According to r2SCAN, the (001) facet of Tl2W2O7 in #2 has an ionization potential of 6.36 eV.

At the r2SCAN level, the (111) facet of Nd2TiVO6 in #14 (remark: 4f levels left out) shows an ionization potential of 3.43 eV.

According to r2SCAN, the (110) facet of half-Heusler LiMnAs has an ionization potential of 4.50 eV.

According to r2SCAN+U, the (10-2) facet of CuNi4O5 in #12 has an ionization potential of 4.88 eV.

According to r2SCAN, the (11-20) surface of BC3N in R3m has an ionization potential of 5.35 eV.

At the r2SCAN level, the (100) facet of Li2Fe2Ru2O9 in #60 shows an ionization potential of 5.52 eV.

At the r2SCAN level, the (001) facet of K3LiGe4 in #62 shows an ionization potential of 2.30 eV.

At the r2SCAN level, the (11-28) facet of La2PdAs2 in #194 shows an ionization potential of 3.38 eV.

According to r2SCAN, the (100) facet of aluminum orthovanadate in #82 has an ionization potential of 8.40 eV.

At the r2SCAN+rVV10 level, the (010) facet of Cd3Se2S in #9 shows an ionization potential of 6.04 eV.

At the r2SCAN level, the (01-12) surface of CdCN2 in R-3m shows an ionization potential of 5.01 eV.

According to r2SCAN, the (001) surface of orthorhombic BaSi2 in Pnma has an ionization potential of 3.27 eV.

According to r2SCAN, the (110) facet of chalcopyrite copper aluminum sulfide has an ionization potential of 5.65 eV.

At the r2SCAN level, the (110) facet of Li2HgZnI4 in #121 shows an ionization potential of 5.29 eV.

At the r2SCAN level, the (010) facet of delta-aluminum oxide hydroxide in #31 shows an ionization potential of 5.19 eV.

At the r2SCAN level, the (111) facet of Fr2CsScF6 in #225 shows an ionization potential of 6.14 eV.